Relaxed structures from a DFT study of Ca on Al's site at the threading mixed (a+c) dislocation in AlN (P63mc)

They can include metastable forms and reference structures, such as a clean host or a free molecule. Learned potentials proposed many of the starting structures, and made any amorphous part.

The defect in the dipole's cell (Al335CaN336, charge +1), relaxed in r2SCAN:
672
Lattice="18.421 -18.8895 1.8583 18.7425 18.8895 -2.6399 0 0 9.9566" pbc="T T T"
N 21.321 8.979 -1.515
N 16.71 11.727 -1.475
N 22.891 11.658 -1.544
Al 27.498 7.272 -1.364
N 19.83 11.692 -1.428
N 15.295 14.477 -1.379
Al 25.936 9.875 -1.255
N 18.456 14.409 -1.26
N 21.545 14.376 -1.288
Al 13.502 9.923 -1.142
Al 26.102 4.596 -0.969
Al 15.119 7.192 -0.992
Al 24.449 7.217 -1.044
Al 22.877 9.876 -0.988
Al 24.454 12.531 -1.019
N 17.29 17.137 -0.988
N 20.371 17.094 -0.991
Al 18.271 7.206 -0.875
Al 21.38 7.2 -0.891
Al 16.661 9.905 -0.939
Al 19.791 9.89 -0.886
Al 15.141 12.629 -0.937
Al 16.849 4.51 -0.788
Al 19.977 4.516 -0.751
Al 23.064 4.52 -0.808
Al 18.299 12.59 -0.8
Al 21.401 12.569 -0.825
Al 34.504 0.976 -0.673
Al 27.928 1.996 -0.723
Al 31.572 0.91 -0.649
Al 18.695 1.819 -0.564
Al 21.785 1.819 -0.576
Al 24.867 1.851 -0.63
Al 16.944 15.316 -0.617
Al 20.056 15.279 -0.588
Al 29.561 -0.571 -0.496
Al 23.592 -0.882 -0.354
Al 26.655 -0.817 -0.352
N 32.071 4.861 -0.44
Al 18.888 18.003 -0.294
Al 33.464 3.779 -0.152
Al 25.461 -3.579 -0.084
Al 9.436 0.453 -0.072
N 30.394 -4.301 0.004
Al 6.541 0.778 0.048
Al 3.483 0.865 0.048
N 7.09 4.41 -0.019
Al 28.646 -3.501 0.146
Ca 30.726 3.165 0.055
Al 27.19 -6.268 0.205
Al 13.181 -3.67 0.23
N 8.836 7.091 0.307
Al 5.423 3.535 0.38
N 10.375 4.262 0.484
N 27.47 7.247 0.512
N 10.411 9.904 0.471
Al 30.361 -6.155 0.564
N 8.711 -4.652 0.627
Al 8.615 3.428 0.599
N 25.9 9.888 0.627
Al 11.767 -6.35 0.704
Al 7.192 6.2 0.7
N 11.97 7.105 0.661
N 7.168 -7.263 0.796
N 29.148 4.62 0.76
N 24.442 7.207 0.844
N 13.525 9.929 0.774
N 32.628 -1.637 0.885
N 26.103 4.551 0.906
N 15.136 7.181 0.92
N 22.857 9.887 0.903
N 24.406 12.566 0.867
Al 10.259 -8.989 0.986
Al 10.266 -3.856 0.989
N 13.688 4.404 0.97
Al 10.364 6.114 1.048
Al 29.065 6.477 0.995
N 18.283 7.2 1.029
N 21.384 7.196 1.004
N 16.67 9.911 0.968
N 19.785 9.899 1.013
N 15.156 12.652 0.971
Al 32.216 -3.464 1.092
N 16.871 4.489 1.12
N 19.997 4.501 1.15
N 23.077 4.504 1.085
Al 27.476 9.028 1.059
N 18.284 12.612 1.102
N 21.369 12.595 1.071
Al 8.74 -6.396 1.203
N 5.809 -4.569 1.162
N 34.5 1.006 1.228
N 27.969 1.917 1.157
Al 11.941 8.957 1.206
N 31.45 1.217 1.259
N 12.506 1.608 1.331
N 15.618 1.761 1.321
N 18.72 1.8 1.338
N 21.813 1.801 1.325
N 24.9 1.823 1.273
N 16.899 15.347 1.288
N 20.004 15.316 1.313
N 29.553 -0.631 1.379
Al 13.563 6.248 1.425
Al 26.01 6.347 1.366
Al 24.416 8.99 1.393
Al 13.522 11.761 1.37
N 7.784 -1.961 1.494
N 20.54 -0.906 1.548
N 23.619 -0.901 1.545
N 26.673 -0.85 1.545
Al 12.169 3.434 1.546
Al 27.641 3.697 1.507
Al 15.083 9.008 1.467
Al 22.908 11.655 1.545
N 4.71 -1.834 1.596
N 11.32 -1.328 1.631
N 14.361 -0.992 1.635
N 17.452 -0.915 1.575
Al 34.251 -0.83 1.582
Al 16.726 6.307 1.607
Al 22.946 6.306 1.574
Al 18.23 9.003 1.59
Al 21.339 8.988 1.567
Al 16.697 11.709 1.594
N 18.834 18.045 1.604
N 22.316 -14.391 1.698
N 19.21 -14.34 1.699
Al 7.371 -3.741 1.723
N 22.358 -3.619 1.75
Al 15.334 3.579 1.725
Al 24.641 3.635 1.693
N 33.296 3.747 1.723
Al 19.854 6.307 1.651
Al 19.828 11.681 1.651
Al 15.265 14.43 1.684
N 16.203 -14.261 1.814
N 19.258 -3.608 1.76
N 25.489 -3.603 1.825
Al 31.318 -0.628 1.806
N 9.41 0.485 1.791
Al 18.467 3.612 1.79
Al 21.57 3.611 1.779
Al 18.435 14.383 1.815
Al 21.532 14.355 1.795
Al 18.831 -17.987 1.921
N 20.928 -11.687 1.857
N 24.076 -11.742 1.927
N 17.838 -11.633 1.938
N 19.435 -8.986 1.945
N 22.551 -9.023 1.933
N 20.948 -6.316 1.878
N 24.072 -6.328 1.928
N 16.185 -3.624 1.863
N 6.549 0.818 1.937
N 3.498 0.895 1.947
Al 26.481 0.975 1.929
Al 29.547 1.219 1.92
N 17.855 -6.294 1.954
Al 4.379 -3.642 1.974
N 28.665 -3.513 2.044
Al 14.134 0.836 2.013
Al 17.21 0.9 2
Al 20.297 0.907 1.993
Al 23.388 0.915 1.97
Al 33.048 1.943 1.999
N 30.062 4.076 1.992
N 25.696 -9.038 2.064
N 16.357 -8.947 2.106
N 27.22 -6.281 2.115
N 13.155 -3.748 2.097
Al 17.27 17.107 2.087
Al 20.347 17.068 2.085
Al 20.728 -15.299 2.195
N 14.791 -11.53 2.183
N 14.786 -6.322 2.176
Al 19.029 -1.799 2.218
Al 22.11 -1.803 2.203
Al 25.193 -1.778 2.225
Al 28.268 -1.69 2.237
Al 11.171 0.524 2.177
Al 17.678 -15.26 2.258
Al 15.956 -1.816 2.285
Al 9.483 -1.487 2.334
Al 6.331 -1.016 2.273
Al 3.227 -0.926 2.322
N 5.438 3.571 2.287
Al 19.369 -12.579 2.424
Al 22.468 -12.62 2.414
N 13.272 -8.937 2.434
Al 20.824 -4.507 2.385
Al 23.941 -4.508 2.418
Al 12.904 -1.958 2.393
Al 20.982 -9.904 2.501
Al 19.41 -7.195 2.518
Al 22.51 -7.217 2.499
N 30.41 -6.154 2.486
Al 17.751 -4.495 2.453
N 8.625 3.433 2.489
Al 31.79 4.669 2.516
Al 16.31 -12.512 2.578
Al 17.902 -9.867 2.594
Al 24.103 -9.939 2.557
Al 25.647 -7.212 2.614
N 11.713 -6.321 2.582
Al 14.724 -4.534 2.649
Al 27.112 -4.444 2.577
Al 8.184 1.591 2.646
Al 5.099 1.742 2.647
Al 2.016 1.799 2.641
N 7.219 6.221 2.609
N 11.723 -11.552 2.656
Al 16.355 -7.178 2.681
Al 27.246 -9.959 2.759
N 10.137 -3.645 2.761
N 8.854 8.925 2.817
Al 14.856 -9.806 2.852
N 10.203 -8.971 2.864
Al 28.8 -7.14 2.878
N 28.943 6.461 2.859
N 27.414 9.016 2.942
Al 13.323 -12.408 2.976
Al 13.3 -7.175 3.001
N 32.164 -3.456 2.974
Al 7.091 4.371 3.044
N 10.419 6.118 2.97
N 8.682 -6.347 3.081
Al 11.7 -4.532 3.097
Al 30.43 -4.329 3.089
N 11.975 8.949 3.123
Al 11.797 -9.809 3.257
N 13.591 6.236 3.336
N 25.944 6.318 3.255
N 24.375 8.972 3.282
N 13.547 11.773 3.286
N 12.148 3.446 3.438
N 27.531 3.676 3.354
Al 8.806 7.078 3.368
N 15.1 9.008 3.377
N 22.889 11.659 3.435
Al 10.261 -7.221 3.452
N 34.199 -0.782 3.478
Al 29.042 4.72 3.505
N 16.722 6.294 3.512
N 22.903 6.28 3.469
N 18.228 9.003 3.492
N 21.319 8.98 3.463
Al 10.381 9.895 3.533
N 16.711 11.727 3.502
N 7.271 -3.657 3.588
N 15.313 3.56 3.632
N 24.574 3.596 3.588
Al 10.424 4.291 3.57
N 19.83 6.29 3.551
Al 27.469 7.296 3.631
N 19.829 11.694 3.551
N 15.296 14.48 3.597
Al 8.828 -4.609 3.746
N 31.269 -0.587 3.671
N 18.435 3.587 3.694
N 21.524 3.579 3.678
Al 11.951 7.113 3.721
Al 25.929 9.883 3.725
N 18.454 14.414 3.72
N 21.544 14.377 3.69
N 18.839 -17.954 3.823
N 26.464 0.952 3.836
N 29.567 1.36 3.802
Al 13.502 9.923 3.836
Al 7.216 -7.245 3.892
N 4.311 -3.598 3.865
N 14.108 0.802 3.909
N 17.176 0.867 3.899
N 20.259 0.874 3.894
N 23.35 0.879 3.872
N 33.001 2.007 3.875
Al 24.438 7.218 3.933
Al 32.634 -1.701 3.986
Al 13.664 4.446 4.031
Al 26.072 4.59 4.016
Al 15.119 7.192 3.986
Al 16.66 9.905 4.039
Al 22.874 9.878 3.99
Al 24.452 12.534 3.96
Al 15.142 12.63 4.037
N 17.282 17.149 3.993
N 20.369 17.095 3.988
N 20.724 -15.272 4.098
N 18.99 -1.832 4.117
N 22.077 -1.835 4.104
N 25.169 -1.809 4.127
N 28.245 -1.703 4.123
N 11.152 0.556 4.052
Al 18.269 7.207 4.103
Al 21.375 7.202 4.087
Al 19.789 9.891 4.092
N 17.623 -15.233 4.158
N 15.916 -1.856 4.181
N 9.425 -1.381 4.237
N 6.27 -0.962 4.175
N 3.168 -0.88 4.223
Al 16.847 4.51 4.19
Al 19.972 4.516 4.228
Al 23.047 4.522 4.173
Al 18.297 12.592 4.178
Al 21.4 12.57 4.154
N 19.355 -12.564 4.321
N 22.475 -12.598 4.316
Al 5.823 -4.591 4.259
N 17.708 -4.526 4.347
N 20.796 -4.529 4.285
N 23.93 -4.526 4.325
N 12.884 -2.013 4.271
Al 34.478 0.966 4.321
Al 31.416 1.19 4.325
Al 24.862 1.851 4.347
Al 27.912 2.049 4.274
N 20.974 -9.897 4.401
N 19.384 -7.206 4.415
N 22.502 -7.223 4.403
Al 12.506 1.674 4.402
Al 15.599 1.791 4.395
Al 18.694 1.818 4.414
Al 21.783 1.818 4.402
Al 16.94 15.322 4.361
Al 20.055 15.28 4.39
Al 17.361 -17.048 4.547
N 16.272 -12.517 4.471
N 17.873 -9.87 4.487
N 24.114 -9.931 4.464
N 25.66 -7.218 4.527
N 14.663 -4.571 4.533
N 27.12 -4.462 4.492
Al 29.558 -0.509 4.479
N 8.132 1.653 4.537
N 1.964 1.84 4.54
N 5.054 1.788 4.546
N 31.703 4.596 4.463
N 16.307 -7.2 4.57
Al 7.731 -2.036 4.594
Al 20.514 -0.89 4.626
Al 23.593 -0.884 4.624
Al 26.656 -0.816 4.626
N 14.801 -9.834 4.741
Al 4.681 -1.866 4.673
Al 11.291 -1.207 4.726
Al 14.346 -0.948 4.712
Al 17.433 -0.892 4.653
Al 33.324 3.71 4.737
Al 18.887 18.004 4.685
Al 19.217 -14.374 4.783
Al 22.329 -14.419 4.773
N 28.835 -7.15 4.797
Al 19.241 -3.594 4.839
Al 22.334 -3.605 4.823
Al 16.153 -14.312 4.928
N 13.227 -12.427 4.862
Al 20.935 -11.702 4.934
N 13.24 -7.205 4.885
Al 16.182 -3.599 4.949
Al 25.46 -3.578 4.896
Al 9.436 0.453 4.906
Al 24.068 -11.755 4.996
Al 17.852 -11.662 5.02
Al 19.439 -8.99 5.026
Al 22.542 -9.023 5.007
Al 17.856 -6.287 5.04
Al 20.937 -6.307 4.956
Al 24.051 -6.316 5.001
N 11.616 -4.612 4.966
N 30.398 -4.303 4.984
Al 6.54 0.778 5.026
Al 3.479 0.866 5.027
N 7.086 4.41 4.959
N 11.737 -9.827 5.138
Al 25.674 -9.039 5.132
Al 28.652 -3.492 5.122
Al 16.375 -8.962 5.201
Al 27.191 -6.266 5.184
Al 13.181 -3.67 5.209
Al 14.817 -11.606 5.294
N 10.2 -7.251 5.33
Al 14.807 -6.302 5.272
N 8.835 7.091 5.286
Al 5.417 3.536 5.357
N 28.995 4.661 5.379
N 10.41 9.904 5.449
Al 13.317 -8.949 5.527
Al 30.36 -6.156 5.543
N 10.373 4.262 5.461
N 27.443 7.271 5.506
N 8.71 -4.649 5.606
Al 8.613 3.428 5.577
N 11.969 7.104 5.639
N 25.897 9.894 5.61
Al 11.766 -6.348 5.683
Al 7.19 6.2 5.678
Al 11.789 -11.549 5.781
N 7.165 -7.258 5.774
Al 30.548 3.845 5.766
N 24.428 7.212 5.82
N 13.525 9.927 5.752
N 24.404 12.568 5.846
N 32.632 -1.632 5.886
N 13.688 4.403 5.949
N 26.09 4.559 5.905
Al 29.031 6.437 5.894
N 15.135 7.18 5.898
N 16.671 9.906 5.946
N 22.854 9.889 5.882
N 15.162 12.637 5.946
Al 10.25 -8.985 5.962
Al 10.266 -3.853 5.969
Al 10.363 6.113 6.026
N 18.282 7.199 6.007
N 21.379 7.197 5.983
Al 27.474 9.038 6.046
N 19.784 9.899 5.991
N 21.368 12.595 6.05
N 5.808 -4.567 6.14
Al 32.215 -3.467 6.063
N 16.87 4.488 6.098
N 19.994 4.501 6.129
N 23.068 4.507 6.067
N 18.284 12.611 6.081
Al 8.737 -6.393 6.181
N 34.466 1.03 6.231
N 31.401 1.364 6.219
N 24.893 1.825 6.246
N 27.969 1.977 6.179
Al 11.94 8.956 6.184
N 29.537 -0.553 6.345
N 12.506 1.607 6.31
N 15.617 1.76 6.299
N 18.719 1.799 6.316
N 21.811 1.801 6.303
Al 25.993 6.361 6.345
Al 13.523 11.757 6.347
N 16.898 15.345 6.267
N 20.004 15.316 6.291
N 17.301 -17.007 6.445
Al 13.562 6.248 6.404
Al 15.083 9.006 6.445
Al 24.411 8.993 6.371
N 7.783 -1.96 6.473
N 20.539 -0.907 6.527
N 23.619 -0.901 6.524
N 26.672 -0.841 6.518
Al 12.169 3.433 6.525
Al 27.668 3.774 6.478
Al 21.337 8.988 6.546
Al 22.907 11.656 6.523
N 4.709 -1.833 6.574
N 11.319 -1.33 6.609
N 14.36 -0.993 6.614
N 17.451 -0.917 6.554
Al 34.25 -0.811 6.573
N 33.336 3.814 6.637
Al 16.725 6.306 6.585
Al 19.851 6.307 6.63
Al 22.94 6.308 6.555
Al 18.23 9.001 6.568
Al 16.7 11.702 6.573
Al 19.828 11.681 6.63
N 18.836 18.045 6.583
N 22.305 -14.392 6.676
N 19.177 -14.344 6.678
Al 7.37 -3.739 6.702
N 19.256 -3.612 6.739
N 22.358 -3.62 6.728
Al 31.308 -0.584 6.706
Al 15.333 3.578 6.704
Al 24.632 3.635 6.668
Al 15.275 14.404 6.661
N 16.104 -14.275 6.806
N 20.919 -11.69 6.835
N 16.183 -3.628 6.842
N 25.49 -3.598 6.804
N 9.41 0.485 6.769
Al 18.466 3.611 6.769
Al 21.566 3.61 6.758
Al 18.436 14.381 6.793
Al 21.532 14.355 6.773
Al 18.823 -17.985 6.902
N 24.073 -11.742 6.905
N 17.817 -11.646 6.913
N 19.427 -8.992 6.923
N 22.548 -9.024 6.911
N 17.849 -6.303 6.934
N 20.946 -6.318 6.856
N 24.072 -6.327 6.906
N 6.549 0.819 6.916
N 3.496 0.895 6.925
Al 23.387 0.915 6.948
Al 26.481 0.986 6.891
Al 29.581 1.302 6.935
N 25.695 -9.037 7.043
Al 4.378 -3.641 6.952
N 28.672 -3.493 7.016
Al 14.134 0.835 6.992
Al 17.209 0.898 6.978
Al 20.296 0.905 6.971
Al 33.011 2.029 6.978
N 16.34 -8.973 7.088
N 27.222 -6.275 7.093
N 13.155 -3.751 7.076
Al 17.274 17.104 7.068
Al 20.349 17.067 7.064
Al 17.626 -15.259 7.23
Al 20.71 -15.298 7.17
N 14.748 -11.611 7.175
N 14.784 -6.329 7.155
Al 19.028 -1.801 7.196
Al 22.11 -1.804 7.181
Al 25.196 -1.773 7.203
Al 28.276 -1.662 7.2
Al 11.171 0.524 7.155
Al 15.956 -1.819 7.264
Al 9.481 -1.483 7.311
Al 6.33 -1.015 7.251
Al 3.226 -0.926 7.3
N 5.44 3.571 7.263
Al 19.357 -12.582 7.401
Al 22.463 -12.621 7.391
N 13.267 -8.952 7.409
Al 17.748 -4.501 7.431
Al 20.823 -4.509 7.363
Al 23.942 -4.507 7.396
Al 12.903 -1.961 7.371
Al 20.979 -9.906 7.479
Al 24.102 -9.938 7.535
Al 19.408 -7.199 7.497
Al 22.509 -7.217 7.477
N 30.409 -6.157 7.465
N 8.625 3.433 7.466
Al 16.3 -12.535 7.57
N 11.719 -11.562 7.644
Al 17.896 -9.877 7.573
Al 25.648 -7.209 7.592
N 11.715 -6.327 7.561
Al 14.724 -4.539 7.628
Al 27.118 -4.434 7.552
Al 8.184 1.591 7.625
Al 5.099 1.742 7.624
Al 2.015 1.8 7.618
N 30.47 3.772 7.567
N 7.219 6.221 7.587
Al 27.246 -9.959 7.737
Al 16.348 -7.194 7.659
N 10.139 -3.649 7.742
Al 32.033 4.728 7.729
Al 14.834 -9.846 7.826
N 10.204 -8.976 7.842
N 28.976 6.405 7.792
N 8.854 8.924 7.795
Al 13.266 -12.501 7.913
Al 28.8 -7.14 7.857
N 32.182 -3.5 7.943
N 10.42 6.117 7.949
N 27.429 9.003 7.928
Al 13.3 -7.187 7.979
Al 7.092 4.37 8.022
N 8.683 -6.349 8.059
Al 11.701 -4.537 8.075
Al 30.435 -4.333 8.067
N 11.976 8.949 8.101
Al 11.796 -9.821 8.243
N 25.956 6.321 8.229
N 13.591 6.235 8.314
Al 8.806 7.077 8.346
N 24.379 8.97 8.26
N 13.547 11.774 8.264
Al 10.262 -7.225 8.428
N 12.149 3.446 8.417
N 27.654 3.738 8.405
N 22.911 6.28 8.45
N 15.1 9.008 8.355
N 34.198 -0.782 8.466
Al 10.425 4.291 8.549
Al 29.184 4.731 8.498
N 16.723 6.294 8.491
N 19.833 6.29 8.53
N 18.229 9.002 8.471
Al 10.382 9.895 8.511
N 7.271 -3.657 8.567
N 31.264 -0.718 8.57
N 15.314 3.56 8.61
N 24.604 3.596 8.56
Al 8.829 -4.611 8.723
N 18.439 3.587 8.672
N 21.534 3.58 8.657
Al 11.952 7.113 8.7
N 18.834 -17.954 8.803
N 4.311 -3.597 8.844
N 26.459 0.956 8.793
N 29.61 1.261 8.835
Al 7.215 -7.241 8.872
Al 32.654 -1.785 8.921
N 14.108 0.802 8.887
N 17.177 0.868 8.878
N 20.26 0.875 8.873
N 23.353 0.883 8.851
N 32.984 2.031 8.884
N 11.152 0.556 9.03
Al 13.665 4.446 9.01
N 20.73 -15.272 9.072
N 17.645 -15.229 9.124
N 18.99 -1.831 9.095
N 22.077 -1.833 9.082
N 25.168 -1.806 9.105
N 28.228 -1.72 9.094
Al 5.823 -4.59 9.238
N 12.884 -2.013 9.25
N 15.916 -1.855 9.159
N 9.425 -1.381 9.215
N 6.271 -0.963 9.154
N 3.168 -0.881 9.201
N 19.361 -12.561 9.298
N 22.477 -12.597 9.294
N 17.709 -4.524 9.325
N 20.797 -4.528 9.263
N 23.93 -4.526 9.303
N 20.976 -9.896 9.379
N 24.114 -9.931 9.442
N 19.386 -7.204 9.393
N 22.503 -7.222 9.381
Al 12.506 1.674 9.38
Al 15.6 1.792 9.374
Al 17.357 -17.039 9.517
N 16.292 -12.5 9.455
N 17.879 -9.864 9.465
N 16.309 -7.196 9.546
N 25.66 -7.219 9.504
N 14.663 -4.571 9.511
N 27.119 -4.466 9.468
N 8.133 1.653 9.516
N 1.97 1.841 9.517
N 5.057 1.787 9.524
Al 7.732 -2.036 9.572
Al 17.433 -0.891 9.631
Al 20.515 -0.889 9.604
Al 22.333 -14.419 9.749
N 14.806 -9.823 9.706
Al 4.681 -1.866 9.652
Al 11.291 -1.207 9.704
Al 14.346 -0.948 9.69
Al 19.231 -14.371 9.758
N 13.247 -12.431 9.779
N 28.835 -7.15 9.776
Al 19.242 -3.592 9.817
Al 22.334 -3.604 9.801
Al 16.199 -14.301 9.881
Al 20.94 -11.701 9.913
N 13.242 -7.208 9.862
Al 20.938 -6.305 9.934
N 11.617 -4.614 9.944
Al 16.182 -3.598 9.926
Al 24.07 -11.755 9.974
Al 17.866 -11.652 10.004
Al 19.443 -8.986 10.005
Al 22.544 -9.022 9.985
Al 17.858 -6.284 10.017
Al 24.052 -6.316 9.978
N 11.745 -9.837 10.121
Al 25.675 -9.04 10.11
Al 16.378 -8.956 10.174
Al 14.808 -6.301 10.248
Al 14.826 -11.587 10.256
N 10.203 -7.256 10.307
Al 13.323 -8.95 10.507
Al 11.817 -11.57 10.734
N 17.318 -16.998 11.415
